Computed values

With SevenNet-l3i5 (machine-learned potential), we obtain for Rh3Co (space group No. 221) (under uniaxial strain of +1.5% in the [110] direction) a strain energy of 2.423 meV per atom and an applied uniaxial stress (σ > 0 for tension) of 3.724 GPa.